Calculated properties

fourfold vacancy beside Sc in HfO2 at Δμ(O) = −2.6 eV / VASP (HSE06 single points, Freysoldt) (remark: Fermi level 2 eV below the conduction edge) / defect formation energy (DFE): 3.32 eV